Calculated properties

Task: estimate the r2SCAN+rVV10 result for orthorhombic Si2N2O (110) grown on cubic Si (110), lattice match 2.
Answer: W_sep 1.72 J/m2, closest atomic contact across the interface 1.77 angstrom and interface dipole -0.181 eV